[HSE06] orthorhombic CuInTeS (space group I212121): aa component of the lattice thermal conductivity tensor at 300 K (phonon Boltzmann equation, DFT-HSE06) = 4.95 W/(m·K), κph,b (300 K, HSE06 BTE) = 4.60 W/(m·K), lattice thermal conductivity along the c axis at 300 K (BTE, HSE06) = 4.24 W/(m·K), mean free path above which phonons carry half of the heat at 300 K (Boltzmann transport, HSE06) = 92.0 nm, isotopically pure mean κL at 300 K (HSE06, BTE) = 4.63 W/(m·K), four-phonon scattering fraction for heat-carrying phonons at 300 K (BTE, HSE06) = 16.1 %
[r2SCAN] monoclinic Sc6AsS5 (space group C2/m): bulk elastic modulus = 103 GPa
[HSE06] orthorhombic Al5As3Se2S (space group Pmm2): calculated VBM–CBM gap = 2.53 eV
[strained cells' levels (r²SCAN, without spin-orbit coupling)] Ba2ZnAs2 (space group Ibam): electron deformation potential = 2.4 eV